Simulation summary

According to r2SCAN+rVV10, a RhTe₂ contact to ML α-In₂Se₃ (tetrahedral In down) has an unrelaxed separation energy per unit area of 0.296 J m⁻², an equilibrium interlayer distance d_eq of 3.28 Å, a contact work function of 5.16 eV and a vacuum level change (sheet-covered minus bare surface) of 1.15 eV.

At the r2SCAN+rVV10 with HSE06 band edges level, the 2D heterostructure SnS/PdSe₂ shows a conduction band lineup (SnS measured from PdSe₂) of 0.555 eV.

According to r2SCAN+rVV10, the Mo(110)–InTaO₄(−111) interface has an interlayer distance at the interface of 1.31 Å.

According to r2SCAN+rVV10, Im-3m Ta(100) on P4/ncc Sr3SiO5(101) has a smallest cross-interface atomic separation of 1.95 Å and an interface dipole of 2.36 eV.